Simulation summary

Calculations on Ru substituting for Ir in Ba2IrGaN (P4/mmm) (1 in 6) with r2SCAN+D3(BJ) yield a density of states within about 0.4 eV of the Fermi level of 0.572 states/eV per atom.

Calculations on cesium indium bromide (Cs2InBr5) (P4/mmm, No. 123) with PBEsol+D3 yield an elastic constant C44 of 6.07 GPa, a Poisson's ratio (Hill average) of 0.308, a longitudinal speed of sound in a polycrystal of 2.425 km/s, a transverse speed of sound in a polycrystal of 1.278 km/s and an elastic Debye temperature of 125.7 K.

With hybrid DFT (HSE06), we obtain for a 2D form of platinum vanadium molybdenum selenide (PtVMoSe6) (Cm, No. 8) (number of layers: 2) a work function of 5.75 eV.

Calculations on the (001) face of VMo11 intermetallic (Immm, No. 71) (13.2-Å-thick slab) with PET-MAD-S 1.6 (machine-learned potential) yield a surface energy of 2.97 J/m².

With r2SCAN+SOC, we obtain for a neutral In antisite on the Te site in AgCuIn2Se2Te2 (C2, No. 5) (32-atom cell, μi = μi(pure element)) (remark: doubtful: it includes the strain energy of another functional's geometry) a formation energy of 1.60 eV.

Calculations on a neutral vacant Si site (5-fold site) in lanthanum iridium gallium silicide (La2Ir4GaSi3) (P-4m2, No. 115) (30-atom cell, μi = μi(pure element)) with r2SCAN+SOC (remark: doubtful: it includes the strain energy of another functional's geometry) yield a formation energy of 3.63 eV.

Calculations on Cu substituting for W in WRh3 (P63/mmc) (1 in 6) with vdW-DF2 (remark: doubtful: it includes the strain energy of another functional's geometry) yield a substitution energy of 0.91 eV.

Calculations on BaSrBiAt (R3m, No. 160) with DFT-PBEsol yield a lowest optical phonon at the zone centre (negative if imaginary) of 43.17 cm⁻¹.